Computed values

At the PBE0 level, neutral Vac_B in MgB₂TiO₆ (#148) (40 atoms per supercell) shows a calculated widest DOS gap near the Fermi level EF of 2.370 eV, a calculated E_LUMO − E_HOMO of 2.032 eV, a net spin magnetic moment per cell of 3 Bohr magnetons and a largest local magnetic moment (spin contribution) of 0.657 Bohr magnetons.
At the HSE06 level, sodium bismuth disulfide(112̄0) surface (#166) (t_film = 6.1 Å) shows a valence band maximum below the vacuum level of 4.9 eV.